Simulation summary

Within r2SCAN, Co$_6$PtNi intermetallic (No. 187) is found to have a net magnetic moment of 1.48 μB per atom.
Within PET-OMat-S (machine-learned potential), Mn$_5$Sn$_3$ intermetallic (No. 193) is found to have a bulk modulus of 61 GPa.